{"formula": "amorphous Ta2O5 with 4.7 OH per nm²", "case": "etch step HCl(g) → Cl (held as an anion, near the surface but with no covalent bond to it) + H (on 1 O) (HCl splitting its H-Cl bond, starting over Ta and O), 1.27 nm² cell", "xc": "r²SCAN+rVV10", "remark": "not checked against measurements; one patch of a glass that a learned potential made; the surface is metastable, as it has a lower form", "energy of adsorption before reaction (negative = favourable) [eV]": -0.61, "E(product) − E(separated reactants) [eV]": -0.85, "reaction energy of the same dissociation, from separated reactants to the lowest product found (bonding may differ from the equation) [eV]": -1.02}
{"formula": "β-Si3N4(0001) with 6.0 NH2 and 6.0 NH per nm²", "case": "reaction N-H* + SiBr4 → N-SiBr3* + HBr (first ligand exchange), 1.50 nm² cell", "xc": "r²SCAN+rVV10", "remark": "not checked against measurements", "pre-reaction adsorption energy (negative = energetically favorable) [eV]": -0.44, "ΔE_rxn (separated reactants → separated products) [eV]": -0.39, "reaction energy from isolated reactants to adsorbed products (before desorption) [eV]": -0.31}
{"formula": "otherwise chlorine-terminated Ge(001) 2x1 surface", "case": "reaction Si3H8(g) → SiH(SiH3)2* + H* (dissociative adsorption) at the two atoms of one dimer (bare Ge and bare Ge), 2.56 nm² supercell", "xc": "HSE06-D3(BJ)//r²SCAN+rVV10", "remark": "not checked against measurements", "ΔE_ads before reaction (negative if bound) [eV]": -1.08, "energy of the product relative to the separated reactants [eV]": -2.06}
{"formula": "hydroxylated (0001) surface of α-Al2O3 with a bridging OH density of 15.3 nm⁻²", "case": "reaction O-AlMe2* + N2O → O-AlMe(OMe)* + N2 (oxidant's insertion; following O-H* + AlMe3 → O-AlMe2* + CH4; the grafted Al is bonded to one O and one OH of the surface), 1.37 nm² supercell", "xc": "HSE06-D3(BJ)//r²SCAN+rVV10", "remark": "not checked against measurements", "ΔE_ads before reaction (negative if bound) [eV]": -0.35, "ΔE_rxn from the separated reactants to the separated products [eV]": -3.30, "E(separated products, best site found) − E(separated reactants) [eV]": -3.56, "reaction energy from separated reactants to adsorbed products, before desorption [eV]": -3.50, "product desorption energy [eV]": 0.20}
{"formula": "fluorinated hexagonal wurtzite (P6_3mc) ZnO(10-10) with 11.9 F/nm²", "case": "ligand transfer F* + CF3COOH → CF3COO* + HF, which hands CF3COO to a top Zn atom (originally bonded to 4 F and 1 O), 1.34 nm² supercell", "xc": "rev-vdW-DF2//r²SCAN+rVV10", "remark": "not checked against measurements; the surface is metastable, as it has a lower form", "adsorption energy of the reactant in the initial state, negative when bound [eV]": -0.80, "reaction energy from the separated reactants to the adsorbed products, before desorption [eV]": -0.50, "energy change of reaction at infinite separation of reactants and products, using the lowest-energy form of the surface found [eV]": -0.12}
{"formula": "sixfold-coordinated site on GaF3(01-12)", "case": "ligand transfer F* + Hacac → acac* + HF, which hands acac to a top Ga atom (originally bonded to 6 F), 2.01 nm² supercell", "xc": "ωB97M-V//r²SCAN+rVV10", "remark": "not checked against measurements", "adsorption energy of the reactant in the initial state, negative when bound [eV]": -2.22, "ΔE_rxn (separated reactants → separated products) [eV]": -1.33}
{"formula": "(111)A-oriented GaAs with a clean 2×2 surface", "case": "reaction Ga(CH3)3(g) → Ga(CH3)2* + CH3* (dissociative adsorption; Ga(CH3)2 goes to the As atom and CH3 to the Ga atom) at two bonded surface atoms (bare Ga and bare As), 1.66 nm² supercell", "xc": "HSE06-D3(BJ)//r²SCAN+rVV10", "remark": "not checked against measurements", "ΔE_ads before reaction (negative if bound) [eV]": -0.81, "energy of the product relative to the separated reactants [eV]": -1.41}
{"formula": "otherwise bare GaSb(110)", "case": "reaction H2(g) + CH3* → H* + CH4(g) (exchange with a surface group; the molecule's H atom bonds to the surface group's C atom, and the rest of the molecule stays on the surface) at a surface Ga atom, neighbouring Sb site occupied by H, cell area 1.58 nm²", "xc": "HSE06-D3(BJ)//r²SCAN+rVV10", "remark": "not checked against measurements", "ΔE_ads before reaction (negative if bound) [eV]": -0.11, "ΔE_rxn from the separated reactants to the separated products [eV]": -0.04, "E(separated products, best site found) − E(separated reactants) [eV]": -0.32, "reaction energy from separated reactants to adsorbed products, before desorption [eV]": -0.29, "product desorption energy [eV]": 0.25}
{"formula": "clean monoclinic HfO2 (-111) surface", "case": "reaction AlMe2(OiPr) → AlMe(OiPr)* + Me* (dissociative adsorption), cell area 1.31 nm²", "xc": "HSE06-D3(BJ)//r²SCAN+rVV10", "remark": "not checked against measurements", "pre-reaction adsorption energy (negative = energetically favorable) [eV]": -3.58, "energy of reaction from isolated reactants to product [eV]": -3.32}
{"formula": "fluorine-passivated β-Ga2O3(010) with 11.6 fluorine atoms per nm²", "case": "ligand transfer F* + SiH2Cl2 → Cl* + SiH2FCl, which hands Cl to a top Ga atom (originally bonded to 3 F and 2 O), 1.37 nm² supercell", "xc": "RPBE//r²SCAN+rVV10", "remark": "not checked against measurements; the surface is metastable, as it has a lower form", "adsorption energy of the reactant in the initial state, negative when bound [eV]": 0.58, "reaction energy from the separated reactants to the adsorbed products, before desorption [eV]": 0.02}
{"formula": "InP(110) at zero adsorbate coverage", "case": "etch step *In + *PH2 + HBr(g) → *In-Br + PH3(g) (HBr turning PH2 into PH3; once the site has reacted with 2 HBr), 1.47 nm² supercell", "xc": "HSE06-D3(BJ)//r²SCAN+rVV10", "remark": "not checked against measurements; the reference surface relaxed to a lower form", "adsorption energy of the reactant in the initial state, negative when bound [eV]": -0.42, "ΔE_rxn (separated reactants → separated products) [eV]": -0.57, "reaction energy from the separated reactants to the adsorbed products, before desorption [eV]": -1.91}
{"formula": "α-AlF3(01-12) at its sixfold site", "case": "ligand transfer F* + AlCl(CH3)2 → Cl* + AlF(CH3)2, which hands Cl to a top Al atom (originally bonded to 6 F; already with 2 Cl in place of as many F), 1.92 nm² cell", "xc": "HSE06-D3(BJ)//r²SCAN+rVV10", "remark": "not checked against measurements", "adsorption energy of the reactant in the initial state, negative when bound [eV]": -2.21}
{"formula": "otherwise hydrogen-terminated Ge(001) 2x1 surface", "case": "reaction SiHCl3(g) → SiHCl2* + Cl* (dissociative adsorption; SiHCl2 goes to the Ge atom and Cl to the B atom) at the two atoms of one dimer (bare Ge and bare B), 2.56 nm² supercell", "xc": "RPBE//r²SCAN+rVV10", "remark": "not checked against measurements", "ΔE_ads before reaction (negative if bound) [eV]": 0.34, "reaction energy for the lowest-energy site found, from separated reactants to product [eV]": -0.69}
{"formula": "bare α-quartz SiO2(0001) reconstructed into surface Si–O–Si bridges", "case": "etch step (*O)3SiF + H2O(g) → (*O)2SiF(OH) + *OH (H2O breaking the Si-O back bond; once the site has reacted with 1 HF), cell area 1.44 nm²", "xc": "HSE06-D3(BJ)//r²SCAN+rVV10 with a ωB97M-V cluster correction", "remark": "not checked against measurements", "energy of adsorption before reaction (negative = favourable) [eV]": -0.27, "E(product) − E(separated reactants) [eV]": 0.12}
{"formula": "Al0.5Ga0.5N(0001) with H covering the rest of the surface", "case": "reaction NH3(g) + CH3* → NH2* + CH4(g) (exchange with a surface group; the molecule's H atom bonds to the surface group's C atom, and the rest of the molecule stays on the surface) at a surface Ga atom, H on three top atoms in four, a neighbouring Ga bears H, 1.02 nm² cell", "xc": "rev-vdW-DF2//r²SCAN+rVV10", "remark": "not checked against measurements; one random arrangement of the alloy", "pre-reaction adsorption energy (negative = energetically favorable) [eV]": -2.22, "ΔE_rxn (separated reactants → separated products) [eV]": -1.07, "reaction energy from isolated reactants to adsorbed products (before desorption) [eV]": -1.35, "gaseous product desorption energy [eV]": 0.28}
{"formula": "clean GaN(0001)-2×2 with Ga adatoms", "case": "reaction B(C2H5)3(g) → B(C2H5)2* + C2H5* (dissociative adsorption; B(C2H5)2 goes to the Ga adatom and C2H5 to the Ga rest atom) at an adatom and the nearest rest atom (bare Ga and bare Ga), 1.05 nm² cell", "xc": "HSE06-D3(BJ)//r²SCAN+rVV10", "remark": "not checked against measurements", "ΔE_ads before reaction (negative if bound) [eV]": -1.14, "energy of the product relative to the separated reactants [eV]": -0.83}
{"formula": "AlN(0001), with three F for every four top Al atoms", "case": "etch step *AlF + HCl(g) → *AlF-Cl + H (on 1 N), where Cl is shared with Al (HCl splitting its H-Cl bond), at a site with one Al that starts bonded to F at 1.67, N at 1.91, N at 1.93 and N at 1.93 Å, 1.00 nm² cell", "xc": "rev-vdW-DF2//r²SCAN+rVV10", "remark": "not checked against measurements; the polar slab has an unscreened field", "energy of adsorption before reaction (negative = favourable) [eV]": -0.96}
{"formula": "hydroxylated anatase TiO2(001), with 4.7 terminal OH per nm²", "case": "reaction O-Ti(C5Me5)(OMe)2* + H2O → O-Ti(C5Me5)(OH)(OMe)* + MeOH (co-reactant's ligand exchange; following O-H* + Ti(C5Me5)(OMe)3 → O-Ti(C5Me5)(OMe)2* + MeOH; the grafted Ti is bonded to one O of the surface), 1.28 nm² cell", "xc": "HSE06-D3(BJ)//r²SCAN+rVV10", "remark": "not checked against measurements", "ΔE_ads before reaction (negative if bound) [eV]": -0.81, "ΔE_rxn from the separated reactants to the separated products [eV]": 0.04, "reaction energy from separated reactants to adsorbed products, before desorption [eV]": -0.04, "product desorption energy [eV]": 0.08}
{"formula": "Si(100)-(2×1), with one H on each dimer atom", "case": "reaction Si-H* + Y(MeCp)3 → Si-Y(MeCp)2* + MeCpH (ligand exchange on a hydrogen-ended surface), 1.18 nm² cell", "xc": "HSE06-D3(BJ)//r²SCAN+rVV10", "remark": "not checked against measurements", "pre-reaction adsorption energy (negative = energetically favorable) [eV]": -0.79, "ΔE_rxn (separated reactants → separated products) [eV]": 0.58, "reaction energy at the best site found, after byproduct desorption and relative to the separated reactants [eV]": 0.16, "reaction energy from isolated reactants to adsorbed products (before desorption) [eV]": 0.20, "gaseous product desorption energy [eV]": 0.37}
{"formula": "GaP(110) at zero adsorbate coverage", "case": "etch step *Ga + *PH2 + HCl(g) → *Ga-Cl + PH3(g) (HCl turning PH2 into PH3; once the site has reacted with 2 HCl), 1.25 nm² supercell", "xc": "rev-vdW-DF2//r²SCAN+rVV10", "remark": "not checked against measurements", "adsorption energy of the reactant in the initial state, negative when bound [eV]": -0.39, "ΔE_rxn (separated reactants → separated products) [eV]": 0.49, "best-site net reaction energy including product desorption, relative to the separated reactants [eV]": -0.75, "reaction energy from the separated reactants to the adsorbed products, before desorption [eV]": -0.34}
{"formula": "H-passivated Ge(001)-(2×1)", "case": "reaction Si3H8(g) + H* → Si2H5* + SiH4(g) (exchange with a surface group; the molecule's Si atom gives one of its own H atoms to the leaving group, and takes the surface's) at a surface Sn atom next to Ge, 2.56 nm² supercell", "xc": "HSE06-D3(BJ)//r²SCAN+rVV10", "remark": "not checked against measurements", "ΔE_ads before reaction (negative if bound) [eV]": -0.69, "ΔE_rxn from the separated reactants to the separated products [eV]": -0.67, "reaction energy from separated reactants to adsorbed products, before desorption [eV]": -0.96, "product desorption energy [eV]": 0.29}
{"formula": "Cl-terminated Si0.5Ge0.5(100)-(2×1) surface with one Cl per dimer atom", "case": "etch step (*Ge)2(*GeCl)SiCl + Cl(g) → (*Ge)(*GeCl)SiCl2 + *Ge• (Cl• breaking the Si-Ge back bond, from the Si side), site with one Si atom initially bonded to one Cl (2.04 Å) and three Ge (2.38, 2.39, 2.46 Å), 1.22 nm² surface cell", "xc": "RPBE//r²SCAN+rVV10", "remark": "not checked against measurements; one random arrangement of the alloy; without the halogen atom's spin-orbit coupling", "adsorption energy of the reactant in the initial state, negative when bound [eV]": -0.13}
{"formula": "HfF4(100) facet", "case": "ligand transfer F* + TiCl4 → Cl* + TiFCl3, which hands Cl to a top Hf atom (originally bonded to 6 F; already with 2 Cl in place of as many F), 1.52 nm² supercell", "xc": "RPBE//r²SCAN+rVV10", "remark": "not checked against measurements", "adsorption energy of the reactant in the initial state, negative when bound [eV]": 1.08}
{"formula": "uncovered InAs (110) crystal face", "case": "etch step *In + *AsH2 + HF(g) → *In-F + AsH3(g) (HF turning AsH2 into AsH3; once the site has reacted with 2 HF), cell area 1.57 nm²", "xc": "r²SCAN+rVV10", "remark": "not checked against measurements", "energy of adsorption before reaction (negative = favourable) [eV]": -0.66, "ΔE (separated reactants → separated products) [eV]": 0.52, "E(separated products) − E(separated reactants) at the best site found [eV]": 0.40, "reaction energy from separated reactants to adsorbed products [eV]": -0.46, "desorption energy of the gas-phase product [eV]": 0.98}
{"formula": "NiCl2(10-14)", "case": "ligand transfer Cl* + Sn(acac)2 → acac* + SnCl(acac), which hands acac to a top Ni atom (originally bonded to 5 Cl), 1.44 nm² cell", "xc": "ωB97M-V//r²SCAN+rVV10", "remark": "not checked against measurements; crowded by its periodic images", "adsorption energy of the reactant in the initial state, negative when bound [eV]": -1.70}
{"formula": "HfOF2 (amorphous)", "case": "ligand transfer F* + AlCl(CH3)2 → Cl* + AlF(CH3)2, which hands Cl to a top Hf atom (originally bonded to 6 F), 1.39 nm² supercell", "xc": "r²SCAN+rVV10", "remark": "not checked against measurements; one site of one small amorphous model", "adsorption energy of the reactant in the initial state, negative when bound [eV]": -2.01, "ΔE_rxn (separated reactants → separated products) [eV]": 0.04, "reaction energy from the separated reactants to the adsorbed products, before desorption [eV]": -2.17, "E_des of the gaseous product [eV]": 2.22}
{"formula": "H-saturated diamond(111) with every topmost C atom capped by one H", "case": "etch step (*C)3CH + HCl(g) → (*C)2CHCl + *CH (HCl breaking the C-C back bond), cell area 0.88 nm²", "xc": "HSE06-D3(BJ)//r²SCAN+rVV10 with a CCSD(T) cluster correction", "remark": "not checked against measurements", "energy of adsorption before reaction (negative = favourable) [eV]": -0.14}
{"formula": "bare zinc-blende ZnS(110)", "case": "etch step *ZnCl + HCl(g) → *ZnCl-Cl + H (on 1 S) (HCl splitting its H-Cl bond; once the site has reacted with 1 HCl), 1.22 nm² cell", "xc": "RPBE//r²SCAN+rVV10", "remark": "not checked against measurements", "adsorption energy of the reactant in the initial state, negative when bound [eV]": -0.15, "E(product) − E(separated reactants) [eV]": 0.27}